First-principles data

| crystal | case | functional | mean electron effective mass [m_e] | experiment |
|---|---|---|---|---|
| rutile SnO$_2$ | under uniaxial strain of +2% in the [100] direction, other dimensions fixed | DFT (PBEsol) | 0.17 | unstrained SnO2 (P42/mnm): electron mass = 0.3 m_e (density-of-states) |
| vacancy-ordered double perovskite TiCs$_2$Cl$_6$ | at p = 3 GPa | DFT (PBE) | 2.46 | - |